Computed values

Within harmonic transition-state theory on rev-vdW-DF2, the reaction Zn(C2H5)2Cl* → Zn(C2H5)2* + Cl* on Ru(0001) (remark: this method missed its lab check on barriers; a reactant or product has no intact minimum; further bonds break past the saddle) is found to have a log10 k_fwd (s⁻¹) at 200 °C of 11.5, a log10 k_fwd (s⁻¹) at 300 °C of 11.7 and a log10 k_fwd (s⁻¹) at 400 °C of 11.9.
Within harmonic transition-state theory on r2SCAN+rVV10//rev-vdW-DF2, the reaction CO* → C* + O* on Sc/Si-terminated ScSi(010) (axes c < a < b) (remark: the same calculation in rev-vdW-DF2 missed its lab check on barriers; the program warned about an electronic state) is found to have a log10 k_fwd (s⁻¹) at 200 °C of 6.0, a log10 k_fwd (s⁻¹) at 300 °C of 7.1, a log10 k_fwd (s⁻¹) at 400 °C of 7.9, a 300 °C reverse rate constant per site at unit coverages, log10(k/s⁻¹) of 3.7 and a log10 of the reaction probability per gas-surface collision at 300 °C of 0.0.
Within harmonic transition-state theory on optB88-vdW//rev-vdW-DF2, the reaction MoCpN(CO)2* → MoCpN(CO)* + CO* on Mo(110) (remark: the same calculation in rev-vdW-DF2 missed its lab check on barriers) is found to have a log10 k_fwd (s⁻¹) at 200 °C of 2.7, a log10 k_fwd (s⁻¹) at 300 °C of 4.6, a log10 k_fwd (s⁻¹) at 400 °C of 5.9 and a 300 °C reverse rate constant per site at unit coverages, log10(k/s⁻¹) of 7.5.
Within harmonic transition-state theory on rev-vdW-DF2, the reaction cod* + O* → cyclo[CH2CH2CHCHCH2CHCHCH]* + OH* on Rh(211) (cod: 1,5-cyclooctadiene) (remark: this method missed its lab check on barriers) is found to have a base-10 logarithm of the per-site forward rate constant in s⁻¹ at 200 °C and unit coverages of -1.5, a base-10 logarithm of the per-site forward rate constant in s⁻¹ at 300 °C and unit coverages of 1.1, a base-10 logarithm of the per-site forward rate constant in s⁻¹ at 400 °C and unit coverages of 2.9 and a 300 °C reverse rate constant per site at unit coverages, log10(k/s⁻¹) of -3.5.
CH₂NH₂(ads) → CHNH₂(ads) + H(ads) on the Ir(111) surface was studied in harmonic transition-state theory on rev-vdW-DF2 (remark: this method missed its lab check on barriers), where its log10 k_fwd (s⁻¹) at 200 °C equals 8.6, its log10 k_fwd (s⁻¹) at 300 °C equals 9.3, its log10 k_fwd (s⁻¹) at 400 °C equals 9.8 and its 300 °C reverse rate constant per site at unit coverages, log10(k/s⁻¹) equals 7.1.
Within harmonic transition-state theory on optB88-vdW//rev-vdW-DF2, the SiClI₂_ads → SiI₂_ads + Cl_ads step on the Ru/Si-terminated surface of CsCl-type RuSi(110) (remark: the same calculation in rev-vdW-DF2 missed its lab check on barriers; the saddle is mainly another motion than the bond's breaking) is found to have a log10 k_fwd (s⁻¹) at 200 °C of 1.6, a log10 k_fwd (s⁻¹) at 300 °C of 3.6, a log10 k_fwd (s⁻¹) at 400 °C of 5.0 and a 300 °C reverse rate constant per site at unit coverages, log10(k/s⁻¹) of 10.3.
Within harmonic transition-state theory on r2SCAN+rVV10//rev-vdW-DF2, the elementary step CH₂OH* + * → HCHO* + H* on tetragonal MoSi₂(112) with Si termination (remark: the same calculation in rev-vdW-DF2 missed its lab check on barriers) is found to have a log10 k_fwd (s⁻¹) at 200 °C of 2.8, a log10 k_fwd (s⁻¹) at 300 °C of 4.4, a log10 k_fwd (s⁻¹) at 400 °C of 5.5 and a 300 °C reverse rate constant per site at unit coverages, log10(k/s⁻¹) of -1.5.
the reaction Ir(PF3)2* → Ir(PF3)* + PF3* on Si-terminated IrSi(011) (axes b < a < c) was studied in harmonic transition-state theory on rev-vdW-DF2 (remark: this method missed its lab check on barriers), where its log10 k_fwd (s⁻¹) at 200 °C equals -0.6, its log10 k_fwd (s⁻¹) at 300 °C equals 1.7, its log10 k_fwd (s⁻¹) at 400 °C equals 3.3 and its 300 °C reverse rate constant per site at unit coverages, log10(k/s⁻¹) equals 6.1.
CH₂NH₂* dissociation to CHNH₂* + H* on the NiAl(110) surface exposing both Al and Ni was studied in harmonic transition-state theory on optB88-vdW//rev-vdW-DF2 (remark: the same calculation in rev-vdW-DF2 missed its lab check on barriers), where its log10 k_fwd (s⁻¹) at 200 °C equals 6.2, its log10 k_fwd (s⁻¹) at 300 °C equals 7.3, its log10 k_fwd (s⁻¹) at 400 °C equals 8.1 and its 300 °C reverse rate constant per site at unit coverages, log10(k/s⁻¹) equals 8.9.
the reaction AlH(Me-amd)* → AlH* + Me-amd* on Cu(111) (Me-amd: N,N'-dimethylacetamidinate) was studied in harmonic transition-state theory on rev-vdW-DF2 (remark: this method missed its lab check on barriers; DFT didn't follow the whole path), where its log10 k_fwd (s⁻¹) at 200 °C equals -0.7, its log10 k_fwd (s⁻¹) at 300 °C equals 1.5, its log10 k_fwd (s⁻¹) at 400 °C equals 3.0 and its 300 °C reverse rate constant per site at unit coverages, log10(k/s⁻¹) equals 11.8.
Within harmonic transition-state theory on rev-vdW-DF2, Rh(PF₃)₂* → Rh(PF₃)* + PF₃* on Si-terminated RhSi(011) (MnP-type, b < a < c) (remark: this method missed its lab check on barriers) is found to have a log10 k_fwd (s⁻¹) at 200 °C of -1.9, a log10 k_fwd (s⁻¹) at 300 °C of 0.7, a log10 k_fwd (s⁻¹) at 400 °C of 2.5 and a 300 °C reverse rate constant per site at unit coverages, log10(k/s⁻¹) of 5.5.
the H₂* + Cl* → HCl* + H* step on the N/Ti-terminated (100) facet of TiN was studied in harmonic transition-state theory on optB88-vdW//rev-vdW-DF2 (remark: the same calculation in rev-vdW-DF2 missed its lab check on barriers; freeing the products takes more than this barrier; a reactant or product has no intact minimum), where its base-10 logarithm of the per-site forward rate constant in s⁻¹ at 200 °C and unit coverages equals -6.3, its base-10 logarithm of the per-site forward rate constant in s⁻¹ at 300 °C and unit coverages equals -3.0 and its base-10 logarithm of the per-site forward rate constant in s⁻¹ at 400 °C and unit coverages equals -0.7.
the decomposition of SiBrCl* into SiBr* and Cl* over Si/Ti-terminated TiSi₂(131) in the C54 phase (lattice constants ordered a < b < c) was studied in harmonic transition-state theory on rev-vdW-DF2 (remark: this method missed its lab check on barriers), where its log10 k_fwd (s⁻¹) at 200 °C equals 11.5, its log10 k_fwd (s⁻¹) at 300 °C equals 12.0 and its log10 k_fwd (s⁻¹) at 400 °C equals 12.3.
the reaction Al(C₂H₅)₃* + ScBr₃* → Al(C₂H₅)₃Br* + ScBr₂* on the Al/Sc-terminated Al₃Sc(111) surface was studied in harmonic transition-state theory on RPBE//rev-vdW-DF2 (remark: the saddle is only one stage's, and another may be higher; DFT didn't follow the whole path), where its base-10 logarithm of the per-site forward rate constant in s⁻¹ at 200 °C and unit coverages equals -3.2, its base-10 logarithm of the per-site forward rate constant in s⁻¹ at 300 °C and unit coverages equals -0.7, its base-10 logarithm of the per-site forward rate constant in s⁻¹ at 400 °C and unit coverages equals 1.1 and its 300 °C reverse rate constant per site at unit coverages, log10(k/s⁻¹) equals 5.9.
Within harmonic transition-state theory on optB88-vdW//rev-vdW-DF2, the reaction TiH(N(CH3)2)2Cl* + H* → Ti(N(CH3)2)2Cl* + H2* on Al-terminated γ-TiAl(110) (remark: the same calculation in rev-vdW-DF2 missed its lab check on barriers; the saddle is only one stage's, and another may be higher; DFT didn't follow the whole path) is found to have a base-10 logarithm of the per-site forward rate constant in s⁻¹ at 200 °C and unit coverages of -2.3, a base-10 logarithm of the per-site forward rate constant in s⁻¹ at 300 °C and unit coverages of 0.2, a base-10 logarithm of the per-site forward rate constant in s⁻¹ at 400 °C and unit coverages of 2.0 and a 300 °C reverse rate constant per site at unit coverages, log10(k/s⁻¹) of 5.0.
Within harmonic transition-state theory on optB88-vdW//rev-vdW-DF2, the reaction CH2CCCHCHC* → CHCCCHCHC* + H* on Al/Ir-terminated IrAl(110) (remark: the same calculation in rev-vdW-DF2 missed its lab check on barriers) is found to have a log10 k_fwd (s⁻¹) at 200 °C of 1.1, a log10 k_fwd (s⁻¹) at 300 °C of 3.2, a log10 k_fwd (s⁻¹) at 400 °C of 4.7 and a 300 °C reverse rate constant per site at unit coverages, log10(k/s⁻¹) of 3.8.